{"compound": "diamond (C)", "system": "Ce_C, q = +2, without phonon-carrier scattering", "method": "r²SCAN + T-matrix and Boltzmann transport", "remark": "this method missed its lab check on dopants that give free carriers", "lattice contribution to the thermal conductivity at room temperature with 1 × 10¹⁷ defects per cm³ [W/mK]": 2310, "phonon thermal conductivity at room temperature and a defect density of 1 × 10¹⁸ cm⁻³ [W/mK]": 2080, "phononic thermal conductivity at room temperature with 1 × 10¹⁹ defects per cubic centimetre [W/mK]": 1260, "lattice thermal conductivity (LTC) with 1 × 10^20 defects/cm^3 at room temperature [W/mK]": 364}
{"compound": "m-HfO2(-111)-supported Ag_4 cluster (bare support)", "system": "unreacted on the surface", "method": "HSE06+D3(BJ)//r²SCAN+rVV10", "remark": "the same calculation in r2SCAN+rVV10 missed its lab check", "energy of the heaped or upright form less the flat-lying form [eV]": 0.18}
{"compound": "beta-Si3N4", "space_group": "P63/m", "system": "P_Si-O_N complex, charge state 0, Cs symmetry", "method": "RPBE at r²SCAN's lattice", "average distance between the defect O atom and 2 neighboring Si atoms [Å]": 1.648}
{"compound": "gaseous CoO(OH)2", "system": "name: dihydroxooxocobalt", "method": "r²SCAN-D4//ωB97X-D3(BJ)", "remark": "not checked against measurements; the double hybrid and the other functionals disagree", "vertical ionization energy [eV]": 10.15}
{"compound": "hydroxylated alpha-Al2O3 (0001) carrying 15.3 × 10¹⁴ bridging OH/cm²", "system": "band of the O-H stretch of OH bonded to two Al (the lower in wavenumber of 2 such; one mode per cell) at the reacting site before the step O-H* + MoCl5 → O-MoCl4* + HCl, in-plane cell area of 1.4 nm²", "method": "r²SCAN+rVV10", "remark": "such values missed their lab check in r2SCAN+rVV10", "harmonic frequency [cm-1]": 3805, "anharmonic frequency (Morse estimate) [cm-1]": 3618, "harmonic wavenumber ν̃ of the deuterated analogue (D instead of H) [cm-1]": 2768}
{"compound": "gas-phase reaction Al(OSiMe3)3 → Al(OSiMe3)2 + OSiMe3", "method": "r²SCAN-D4//PBE0-D3(BJ)", "remark": "not checked against measurements", "bond strength as the dissociation enthalpy at T = 298 K [kJ/mol]": 534.5}
{"compound": "*BHF2 → *BF2 + *H over Mo(111)", "method": "harmonic transition-state theory on rev-vdW-DF2", "remark": "this method missed its lab check on barriers; no saddle was found on the path", "log10 of the forward rate constant in s⁻¹ at 200 °C": 12.7, "log10 of the forward rate constant in s⁻¹ at 300 °C": 13.0, "log10 of the forward rate constant in s⁻¹ at 400 °C": 13.1, "log10(k_rev/s⁻¹) at 300 °C, per site at unit coverages": 11.0, "reactive sticking coefficient at 300 °C (log10)": 0.0}
{"compound": "interstitial Cu in amorphous Ru70Ta30", "system": "geometry-optimized from the largest cavities, site average", "method": "r2SCAN", "remark": "a learned potential made the glass", "Bader charge of Cu at the saddle point of the lowest-barrier hop [e]": -0.21, "volume of the Bader basin of Cu at the easiest hop's saddle [Å3]": 11.9, "local magnetic moment of Cu at the transition state of the lowest-barrier jump [μB]": 0.0, "minimum Cu–neighbour separation at the saddle point of the most facile hop [Å]": 2.40}